Calculated properties

Within r2SCAN+D4, S4N2F4 (P-1, No. 2) is found to have a magnetic moment per atom of 0.0 μB per atom.

V3W2Os3 (R-3m) was studied in DFT-r2SCAN, where its magnetic moment per atom equals 0.3 μB per atom.

ZrThI8 (I-4, No. 82) was studied in r2SCAN+rVV10, where its magnetic moment per atom equals 0.0 μB per atom.

Within DFT-PBE, FeSb2O6 (P42/mnm, No. 136) is found to have a magnetic moment per atom of 0.5 μB per atom.

LaC6 (R-3m, No. 166) was studied in DFT-r2SCAN, where its magnetic moment per atom equals 0.0 μB per atom.

Rb2SbCl6 (I41/amd, No. 141) was studied in HSEsol, where its magnetic moment per atom equals 0.0 μB per atom.

Within DFT-PBE, NiMoP (P-62m, No. 189) is found to have a magnetic moment per atom of 0.0 μB per atom.

WZnLi2O5 (P4/nmm, No. 129) was studied in DFT-r2SCAN, where its magnetic moment per atom equals 0.0 μB per atom.

Sn2MgCaN4 (R-3m, No. 166) was studied in DFT-r2SCAN, where its magnetic moment per atom equals 0.0 μB per atom.

Within r2SCAN+U, WMnCuCl6 (P3, No. 143) (remark: the magnetic order is undecided) is found to have a magnetic moment per atom of 0.2 μB per atom.

CrCaCsF6 (Imma, No. 74) was studied in r2SCAN+U, where its magnetic moment per atom equals 0.0 μB per atom.

Within r2SCAN+rVV10, Eu3O4Br (Cmcm, No. 63) is found to have a magnetic moment per atom of 2.2 μB per atom.

U2CoO6 (Immm, No. 71) was studied in r2SCAN+U, where its magnetic moment per atom equals 0.0 μB per atom.

Pt3AcB (P4mm, No. 99) was studied in DFT-PBE, where its magnetic moment per atom equals 0.0 μB per atom.

akimotoite (magnesium metasilicate) was studied in DFT-r2SCAN, where its magnetic moment per atom equals 0.0 μB per atom.

FeSmN2 (Cmcm, No. 63) was studied in DFT-r2SCAN (remark: 4f moments left out), where its magnetic moment per atom equals 0.0 μB per atom.